Simulation summary

LuCuO₂ (lutetium copper oxide) (space group R3̄m), (101̄0) biaxial strain, ε = +1% by GGA-PBEsol → lowest optical phonon at the zone centre (negative if imaginary) 109.8 cm⁻¹
GeSn₂SiO₈ (space group Cmm2) by GGA-PBEsol (remark: without LO-TO splitting) → highest zone-center phonon frequency 810 cm-1
ThCdNAs (space group R-3m), -0.75% uniaxial strain along [11-20] by r²SCAN+rVV10 → energy relative to the unstrained cell 0.462 meV/atom, uniaxial stress, positive in tension -0.959 GPa
Ag₁₀PtAu intermetallic (space group Fmmm), (100) biaxial strain, ε = +1.5% by HSE06 → density of states within about 0.4 eV of the Fermi level 0.238 states/eV per atom, energy relative to the unstrained cell 3.936 meV/atom, mean in-plane stress, positive in tension 2.386 GPa
Cu₇Si (copper silicide) (space group Fm3̄m) by r²SCAN (remark: without LO-TO splitting) → highest zone-center phonon frequency 286 cm-1
SrCaIr₄Ge₄ (strontium calcium iridium germanide) (space group Cmmm) by BEEF-vdW → density of states within about 0.2 eV of the Fermi level 0.279 states/eV per atom
Sc₄AsSb₂Bi (space group P2/m) by HSE06 → calculated band gap 0.00 eV
Ti₂AgAl₃ intermetallic (space group P3m1) by GGA-PBEsol → lowest optical phonon at the zone centre (negative if imaginary) 54.94 cm⁻¹